DFT results

- silicon dibromide dichloride (SiBr2Cl2) (space group C2/c): r2SCAN+rVV10 mean atomic volume 30.4 Å³ per atom
- Ge2O7YYb (space group C2): DFT-r2SCAN mean atomic volume 13.8 Å³ per atom
- Li2Cu3SbO8 (space group R-3): DFT-r2SCAN mean atomic volume 10.9 Å³ per atom
- Br3CeI (space group C2/m): r2SCAN+rVV10 mean atomic volume 36.2 Å³ per atom
- GaIn8Sn2 (space group Immm): DFT-r2SCAN mean atomic volume 26.6 Å³ per atom
- Co3GeMn2 (space group P-3m1): DFT-r2SCAN mean atomic volume 11.5 Å³ per atom
- RbV2(PO4)3 (space group C2): r2SCAN+U mean atomic volume 12.8 Å³ per atom
- Mn4O12YZn3 (space group Im-3): r2SCAN+U mean atomic volume 9.8 Å³ per atom
- AgLaMg (space group P-6m2): DFT-r2SCAN mean atomic volume 25.9 Å³ per atom
- AgCsHgSe2 (space group Cmme): r2SCAN+rVV10 mean atomic volume 30.4 Å³ per atom
- Au9Mn2Pd (space group P4/mmm): DFT-r2SCAN mean atomic volume 17.0 Å³ per atom
- H6NaRhSr (space group F-43m): DFT-r2SCAN mean atomic volume 11.4 Å³ per atom
- Ge2IrMg4Rh (space group P-6m2): DFT-r2SCAN mean atomic volume 17.3 Å³ per atom
- Ag3Cd2O6Pu (space group C2/m): DFT-r2SCAN mean atomic volume 15.8 Å³ per atom
- C13H16O (space group Cc): r2SCAN+rVV10 mean atomic volume 8.2 Å³ per atom
- CoFe2Ni6Y3 (space group R-3m): DFT-r2SCAN mean atomic volume 14.6 Å³ per atom
- Ni3Rh7 (space group C2/m): DFT-r2SCAN mean atomic volume 13.0 Å³ per atom
- MnFe4Ru (space group F-43m): DFT-r2SCAN mean atomic volume 12.7 Å³ per atom
- CuGaLa2 (space group Fm-3m): DFT-r2SCAN mean atomic volume 25.9 Å³ per atom
- Mn2NpSe4Tl2 (space group C2/m): r2SCAN+rVV10 mean atomic volume 26.2 Å³ per atom
- CsSBr2 (space group C2): r2SCAN+rVV10 mean atomic volume 41.9 Å³ per atom
- AgAs2La2O2Pd (space group P-4m2): DFT-r2SCAN mean atomic volume 19.1 Å³ per atom
- ZrPd6Ag (space group P4/mmm): DFT-r2SCAN mean atomic volume 15.8 Å³ per atom
- CaFrI3 (space group P63/mmc): r2SCAN+rVV10 mean atomic volume 45.3 Å³ per atom
- AuMgO2 (space group P-1): DFT-r2SCAN mean atomic volume 12.5 Å³ per atom
- Cs2S6Tm2U (space group C2/m): r2SCAN+rVV10 mean atomic volume 30.4 Å³ per atom
- YAg2Al (space group Fm-3m): DFT-r2SCAN mean atomic volume 19.6 Å³ per atom
- CaSe8Ta4 (space group R-3m): DFT-r2SCAN mean atomic volume 24.0 Å³ per atom
- Co6HfZr5 (space group Immm): DFT-r2SCAN mean atomic volume 16.4 Å³ per atom
- Co2Fe13 (space group C2/m): DFT-r2SCAN mean atomic volume 11.6 Å³ per atom
- PuSr3Te4 (space group P4/mmm): r2SCAN+rVV10 mean atomic volume 35.7 Å³ per atom
- CrIr3Rh (space group Cm): DFT-r2SCAN mean atomic volume 13.8 Å³ per atom